Simulation summary

Task: estimate the PBEsol result for a coherent periodic TiO2/ZrO2 multilayer in the anatase structure with (100)-oriented layers (2 and 1 cation planes in turn, stress-free, space group C2/m, the ideal anatase cell's axes) (remark: the same calculation in PBEsol on the r2SCAN+rVV10 structure missed its lab check).
Answer: a-axis high-frequency permittivity ε∞ 6.14, electronic dielectric constant ε∞ along b 5.97 and high-frequency dielectric constant along c 5.64